DFT results

Calculations on CrWN$_2$(11$\bar{2}$0) surface (space group R3m) (4.3 Å film) with hybrid DFT (HSE06) (remark: not the ground state) yield a calculated E$_{gap}$ of 0.00 eV. Calculations on the (010) surface of NaGaO2 (space group Pna21) (7.2 Å film) with DFT (r2SCAN) yield a calculated lowest direct bandgap of 3.022 eV. Calculations on the neutral V$_{Al}$ defect in Ca$_2$AlO$_4$ (space group I4/mmm) (35-atom cell, from the pure elements) with mBEEF (remark: doubtful: it includes the strain energy of another functional's geometry) yield a formation energy of 13.36 eV. Calculations on the (110) surface of TiVC (space group I-42d) (7.3 Å film) with MACE-MPA-0 (machine-learned potential) yield a specific surface energy of 2.93 J m-2. With HISS+SOC, we obtain for the (100) surface of CsCuSe (space group Cmcm) (5.4 Å film) an electron affinity of 0.66 eV. Calculations on the Sb$_{Se}$ defect in ordered HgSe$_{0.5}$Te$_{0.5}$ (space group P$\bar{4}$m2) (1 in 8) with DFT (r2SCAN) yield a unit-cell parameter a of 4.509 Å, a c lattice constant of 12.87 Å, a doped-site bond distance d$_{avg}$, averaged over the 4 nearest neighbours of 2.717 Å and a relative change in volume per atom of 0.763 %. Calculations on the neutral V$_{Pd}$ defect in K$_3$PdH$_5$ (space group P4/mbm) (36-atom cell, from the pure elements) with MACE-MPA-0+D3(BJ) (machine-learned potential) yield a formation energy of 1.96 eV. Calculations on the neutral V$_{Ge}$ defect (9-fold site) in Sc$_5$Ge$_3$ (space group Fmmm) (32-atom cell) with DFT (LDA) yield a DOS near E$_F$ (about ±0.4 eV) of 1.154 states/eV per atom. Calculations on Cl substituting for Se (site 4 of 4) in KLaGeSe4 (space group P21) (1 in 16) with DFT (r2SCAN) yield a substitutional energy of 0.07 eV. Calculations on InGaTe$_3$ (space group P2$_1$/c) with HSEsol+SOC yield a calculated lowest direct bandgap of 1.099 eV. Calculations on a neutral Te vacancy (4-fold site) in NiAuTe4 (space group P2/m) (24-atom cell) with r2SCAN+rVV10 yield a DOS near E$_F$ (about ±0.4 eV) of 0.490 states/eV per atom. Calculations on the Au$_{Pt}$ defect in L12 Pt$_3$Sn (16.7% Au) with r2SCAN+SOC yield a DOS near E$_F$ (about ±0.4 eV) of 0.421 states/eV per atom. With DFT-PBEsol, we obtain for ordered Ga$_{0.5}$Al$_{0.5}$As$_{0.25}$Sb$_{0.75}$ (space group Cm) an atomic volume of 27.5 Å³ per atom. Calculations on ordered GaP$_{0.75}$As$_{0.25}$ (space group Pm) with DFT (r2SCAN) yield a unit-cell parameter a of 6.747 Å, a length of lattice vector b of 3.894 Å and a c lattice constant of 12.90 Å. With evGW0@r2SCAN, we obtain for ordered Sn$_2$HgSeS$_{0.5}$Te$_{1.5}$ (space group Pm) a photon energy at which the absorption coefficient reaches 10 μm⁻¹ of 1.383 eV, a reflectance at 589 nm of 51.19 %, an index of refraction n for 589 nm light of 4.186, an extinction coefficient k at 589 nm of 2.722, an index of refraction n for 193 nm light of 1.317 and an extinction coefficient k at 193 nm of 1.657. With DFT (LDA), we obtain for TiCo$_2$NiSi$_2$(100) surface (space group Pmn2$_1$) (7.2 Å film) an E$_{vac}$ − E$_F$ of 4.87 eV. Calculations on Cd3Zn2SeTe4 (space group Cm) with Stillinger-Weber (force field) yield an atomic volume of 30.4 Å³ per atom. Calculations on Si substituting for Ge (site 1 of 3) in La2Cu4Ge3As (space group P4mm) (1 in 9) with DFT (r2SCAN) yield a substitutional energy of -0.07 eV. With hybrid DFT (HSE06), we obtain for GeS$_2$ (space group Fdd2) a calculated maximum gap around the Fermi energy of 3.535 eV and a calculated E$_{LUMO}$ − E$_{HOMO}$ of 3.535 eV. Experiment gives GeS2 (phase not stated) a band gap of 3.4 eV. Calculations on YTi2Rh3 (space group P4/mmm) with DFT (LDA) (remark: doubtful: it includes the strain energy of another functional's geometry) yield a ΔE$_f$ of -0.76 eV atom⁻¹. With hybrid DFT (HSE06), we obtain for InBi (space group P$\bar{6}$m2) (remark: doubtful: it includes the strain energy of another functional's geometry) a ΔE$_f$ of 0.08 eV atom⁻¹. With optB88-vdW, we obtain for RuB (space group P$\bar{6}$m2) a DOS near E$_F$ (about ±0.4 eV) of 0.312 states/eV per atom. With hybrid DFT (HSE06), we obtain for Hf$_5$ZrS$_3$ (space group R3) a calculated E$_{gap}$ of 0.00 eV. Calculations on a neutral Ga interstitial in Hf10Ga6C (space group P-31m) (34-atom cell) with DFT-PBEsol yield a DOS near E$_F$ (about ±0.4 eV) of 0.693 states/eV per atom. With DFT (r2SCAN), we obtain for ordered FeCoSi$_{0.25}$Ge$_{0.75}$ (space group Pm) a ΔE$_f$ of -0.08 eV atom⁻¹. Calculations on the Br$_{Te}$ defect (site 6 of 6) in HfMo$_3$Se$_2$Te$_6$ (space group P3m1) (1 in 24) with DFT (r2SCAN) (remark: doubtful: it includes the strain energy of another functional's geometry) yield a substitutional energy of -1.34 eV. With DFT (r2SCAN), we obtain for the neutral V$_{Al}$ defect (5-fold site) in Sr$_3$Al$_{11}$ (space group Immm) (42-atom cell) a mean radial shift ⟨Δr⟩ of the defect's first neighbours (negative if inward) of 0.065 Å and a maximum host-atom displacement of 0.567 Å. Calculations on the Co$_{Cr}$ defect in bcc Cr (12.5% Co) with PBEsol+DMFT yield a largest lasting magnetic moment of any d shell in the paramagnetic regime of 0.758 μB and a largest instantaneous d-shell moment m$_{inst}$ of 1.995 μB. With DFT-PBEsol, we obtain for Ti$_3$Ga(100) surface (space group Pmmn) (6.9 Å film) an E$_{vac}$ − E$_F$ of 4.35 eV. Calculations on the Pt$_{Ti}$ defect (site 1 of 2) in Ti$_2$Si$_2$MoC$_5$ (space group P3m1) (1 in 8) with SCAN yield a DOS near E$_F$ (about ±0.4 eV) of 0.240 states/eV per atom. With hybrid DFT (HSE06), we obtain for Ag$_3$Cu$_2$(101) surface (space group P4/nmm) (5.6 Å film) (remark: doubtful) an E$_{vac}$ − E$_F$ of 4.28 eV. Calculations on Ga substituting for Hg (site 3 of 3) in Hg3Zn3SeTe5 (space group Pm) (1 in 6) with DFT (r2SCAN) yield a unit-cell parameter a of 6.274 Å, a length of lattice vector b of 4.435 Å, a c lattice constant of 13.25 Å, a doped-site bond distance d$_{avg}$, averaged over the 4 nearest neighbours of 2.717 Å and a relative change in volume per atom of -0.187 %.